Simulation summary

Calculations on HfTa3N4 in Pmmm with PBEsol yield a formation enthalpy of -1.30 eV per atom.
Calculations on SrO₂ in Pna2₁ (lattice parameters set to CaO₂ values) with HSE06+BSE yield an exciton binding energy (lowest direct state) of 2.247 eV, an E_X (lowest bright state) of 5.142 eV and a n(589 nm) with excitonic effects of 1.907.
With LDA, we obtain for CaPdSi in P4/nmm a density of states within about 0.2 eV of the Fermi energy of 0.581 states/eV per atom.
Calculations on SnIn₂S₂Te₂ in R3m with rVV10 yield a density of states within about 0.2 eV of the Fermi energy of 0.303 states/eV per atom.